PET-OMat-S (machine-learned potential) gives orthorhombic VHfTa$_2$Ge$_2$ (No. 38) (under 6 GPa) a V/N of 17 Å³/atom.
GGA-PBEsol predicts that tetragonal FeCo$_2$NiAl$_8$ (No. 123) (under 4 GPa) has a lattice constant a of 5.568 Å, a c of 5.556 Å, a calculated density of 4.321 g/cm³ and an average nearest-neighbor distance of 2.406 Å.